DFT results

Calculations on Ga/Nb-substituted CaTiO3 in the perovskite structure (1 Ti-site Ga and 1 Ti-site Nb per 8 f.u.) (lowest arrangement found, stress-free, space group P1, pseudocubic axes a ≤ b ≤ c, single domain at 0 K and fixed strain) with LDA (remark: the same calculation in r2SCAN+rVV10 missed its lab check; functionals disagree on how polar it is; the cell is polar, so this may be a frozen ferroelectric's response; r2SCAN+rVV10 overestimates undoped CaTiO3's permittivity) yield an average total (electronic + ionic) dielectric constant of 183, a static dielectric constant ε_0 in the a direction of 182, a b-axis static dielectric constant of 174 and a c-axis static dielectric constant of 192.
With PBEsol, we obtain for tetragonal (P42/nmc) Hf0.5Zr0.5O2 with Al on 6.25% of the cation sites, Ge on 3.12% of the cation sites and compensating vacancies on 1.56% of the O sites (stress-free, one quasi-random Zr15Hf14Al2GeO63 cell) (remark: the same calculation in r2SCAN+rVV10 missed its lab check; the tetragonal cell is distorted, and is tetragonal only on average) a mean static dielectric constant at fixed strain of 29.7, a lowest principal static dielectric constant at constant strain of 20.8, an intermediate principal clamped static permittivity ε^S of 32.8 and a greatest principal value of the static relative permittivity tensor at zero strain change of 35.4.
Calculations on the polar Pca2₁ phase of ZrO2 with 6.25 cat.% Lu and compensating vacancies on 1.56% of O sites ((111) film at +2% biaxial strain, one quasi-random Zr30Lu2O63 cell) with LDA (remark: not checked against measurements) yield a mean static dielectric constant at fixed strain of 28.2, a film k value (static, out-of-plane, fixed strain) of 27.7, a mean electronic dielectric constant of 5.40, an ε_11^S (static, a = long axis) of 22.4, a strain-clamped static dielectric constant ε_bb of 29.2 and an ε_cc(0) at fixed strain, c being the polar axis of 33.1.
With PBEsol, we obtain for tetragonal (P42/nmc) HfO2 with Zr on 25% of the cation sites (stress-free, one quasi-random Hf24Zr8O64 cell) (remark: the same calculation in r2SCAN+rVV10 missed its lab check; functionals disagree widely) a mean static dielectric constant at fixed strain of 72.9, a lowest principal static dielectric constant at constant strain of 18.4, an intermediate principal clamped static permittivity ε^S of 97.5 and a greatest principal value of the static relative permittivity tensor at zero strain change of 102.7.
Calculations on a (111)-oriented SrTiO3/SrZrO3 perovskite superlattice (1 and 3 cation planes in turn, stress-free, space group P21/c, pseudocubic axes a ≤ b ≤ c, single domain at 0 K and fixed strain) with LDA (remark: not checked against measurements; omits the quantum motion that keeps real SrTiO3 non-polar) yield an average total (electronic + ionic) dielectric constant of 47.8, a zero-frequency relative permittivity along the layer normal of 44.3, a static dielectric constant ε_0 in the a direction of 50.5, a b-axis static dielectric constant of 46.4 and a c-axis static dielectric constant of 46.4.
With LDA, we obtain for rutile TiO2 with 2 La_Ti and 1 V_O per 8-f.u. cell (lowest arrangement found, (110) film at 0% biaxial strain, space group P1, the ideal rutile cell's axes a ≤ b, single domain at 0 K and fixed strain) (remark: the same calculation in r2SCAN+rVV10 missed its lab check; the rutile cell is partly reconstructed; for one orientation of the dopants; undoped rutile TiO2 comes out much too soft) an average total (electronic + ionic) dielectric constant of 22.9, a static out-of-plane permittivity of 13.4, a static dielectric constant ε_0 in the a direction of 21.5, a b-axis static dielectric constant of 22.2 and a c-axis static dielectric constant of 24.9.
With r2SCAN, we obtain for dual cation-doped m-Hf0.5Zr0.5O2 (P21/c) with Al on 6.25% and Y on 6.25% of cation sites and charge-compensating vacancies on 3.12% of O sites (stress-free, one quasi-random Hf14Zr14Al2Y2O62 cell) a mean static dielectric constant at fixed strain of 18.3, a lowest principal static dielectric constant at constant strain of 15.9, an intermediate principal clamped static permittivity ε^S of 19.0 and a greatest principal value of the static relative permittivity tensor at zero strain change of 20.1.
With LDA, we obtain for the P21/c monoclinic phase of HfO2 with Pb dopants at 9.38% of cation sites and charge-neutralizing O vacancies at 4.69% of sites (stress-free, one quasi-random Hf29Pb3O61 cell) a mean static dielectric constant at fixed strain of 19.6, a lowest principal static dielectric constant at constant strain of 16.7, an intermediate principal clamped static permittivity ε^S of 20.7 and a greatest principal value of the static relative permittivity tensor at zero strain change of 21.4.